Simulation summary

amorphous In-Ga oxide (In:Ga = 1:1), O atom (neighbours Ga at 1.89 Å (which has 4 O), Ga at 1.93 Å (4 O), Ga at 1.94 Å (4 O); 2.34 Å from the defect) at an O vacancy (charge 0; the missing O was bonded to 2 In and 2 Ga; nearest metals In at 2.0 Å, Ga at 2.0 Å, Ga at 2.4 Å, In at 2.9 Å and In at 3.4 Å); LAK with a full core hole on r2SCAN geometries (remark: such values missed their lab check; a learned potential made the glass); O K-edge XAS onset shift vs. the same atom in the defect-free structure -0.15 eV; E_centroid(with defect) − E_centroid(without defect) for the same atom's O K-edge absorption -0.59 eV
amorphous phase of In-Ga-Zn-O with 3:2:1 cation stoichiometry, O atom (of a hydroxyl; neighbours Ga at 2.05 Å (which has 6 O), In at 2.26 Å (5 O), In at 2.54 Å (5 O); H at 0.984 Å; 0.98 Å from the defect) at interstitial H (charge +1; as a hydroxyl; nearest metals Ga at 2.4 Å, In at 2.6 Å, Zn at 2.6 Å, Ga at 2.8 Å and In at 3.1 Å); LAK with a full core hole on r2SCAN geometries (remark: such values missed their lab check; a learned potential made the glass); O K-edge XAS onset shift vs. the same atom in the defect-free structure 1.85 eV; E_centroid(with defect) − E_centroid(without defect) for the same atom's O K-edge absorption 0.79 eV
amorphous InGaZnO4 of low density (5.24 g/cm³), O atom (neighbours Zn at 1.81 Å (which has 3 O), Ga at 1.84 Å (4 O), In at 2.07 Å (4 O); 2.31 Å from the defect) at an O vacancy (charge +2; the missing O was bonded to 2 In and 2 Zn; nearest metals In at 2.4 Å, Zn at 2.4 Å, Zn at 2.5 Å, In at 2.7 Å and Ga at 3.4 Å); r2SCAN with half a core hole (remark: such values missed their lab check; a learned potential made the glass); O K-edge XAS onset shift vs. the same atom in the defect-free structure 0.17 eV; E_centroid(with defect) − E_centroid(without defect) for the same atom's O K-edge absorption -0.07 eV
amorphous InZnO_x (In/Zn = 1/5), O atom (of a hydroxyl; neighbours Zn at 1.97 Å (which has 4 O), Zn at 2.01 Å (4 O), Zn at 2.02 Å (4 O); H at 1.032 Å; 1.03 Å from the defect) at interstitial H (charge +1; as a hydroxyl; nearest metals Zn at 2.3 Å, Zn at 2.3 Å, Zn at 2.6 Å, Zn at 2.6 Å and Zn at 2.7 Å); r2SCAN with half a core hole (remark: such values missed their lab check; a learned potential made the glass); O K-edge XAS onset shift vs. the same atom in the defect-free structure 2.21 eV; E_centroid(with defect) − E_centroid(without defect) for the same atom's O K-edge absorption 1.89 eV
amorphous phase of In-Ga-Zn-O with 1:4:1 cation stoichiometry, O atom (neighbours Ga at 1.85 Å (which has 4 O), Ga at 1.95 Å (5 O), In at 2.10 Å (5 O); 2.66 Å from the defect) at an O vacancy (charge 0; the missing O was bonded to 3 In and 1 Ga; nearest metals Ga at 1.6 Å, In at 1.8 Å, In at 2.6 Å, In at 2.7 Å and Ga at 3.2 Å); r2SCAN with half a core hole (remark: such values missed their lab check; a learned potential made the glass); O K-edge XAS onset shift vs. the same atom in the defect-free structure -0.26 eV; E_centroid(with defect) − E_centroid(without defect) for the same atom's O K-edge absorption -0.12 eV
amorphous GaZnO_x (Ga/Zn = 2/1), O atom (neighbours Ga at 1.82 Å (which has 4 O), Ga at 1.91 Å (4 O), Ga at 1.92 Å (4 O); 1.72 Å from the defect) at an O vacancy (charge +2; the missing O was bonded to 2 Ga and 1 Zn; nearest metals Ga at 1.8 Å, Zn at 2.3 Å, Ga at 2.4 Å, Ga at 3.1 Å and Ga at 3.1 Å); r2SCAN with half a core hole (remark: such values missed their lab check; a learned potential made the glass); O K-edge XAS onset shift vs. the same atom in the defect-free structure 0.34 eV; E_centroid(with defect) − E_centroid(without defect) for the same atom's O K-edge absorption -0.09 eV
amorphous InZnO_x (In/Zn = 1/2), O atom (neighbours Zn at 1.99 Å (which has 4 O), Zn at 2.09 Å (4 O), In at 2.10 Å (5 O), In at 2.25 Å (6 O); 1.68 Å from the defect) at an O vacancy (charge +2; the missing O was bonded to 2 In and 2 Zn; nearest metals Zn at 1.9 Å, In at 1.9 Å, Zn at 2.0 Å, In at 2.5 Å and Zn at 3.0 Å); r2SCAN with a full core hole (remark: such values missed their lab check; a learned potential made the glass); O K-edge XAS onset shift vs. the same atom in the defect-free structure -0.66 eV; E_centroid(with defect) − E_centroid(without defect) for the same atom's O K-edge absorption -0.21 eV
amorphous InGaO_x (In/Ga = 2/1), O atom (neighbours Ga at 1.89 Å (which has 4 O), Ga at 1.93 Å (4 O), In at 2.17 Å (5 O), In at 2.56 Å (5 O); 1.69 Å from the defect) at an O vacancy (charge +2; the missing O was bonded to 3 In and 1 Ga; nearest metals In at 2.1 Å, Ga at 2.1 Å, In at 2.4 Å, In at 2.7 Å and Ga at 3.1 Å); r2SCAN with half a core hole (remark: such values missed their lab check; a learned potential made the glass); O K-edge XAS onset shift vs. the same atom in the defect-free structure 0.26 eV; E_centroid(with defect) − E_centroid(without defect) for the same atom's O K-edge absorption -0.26 eV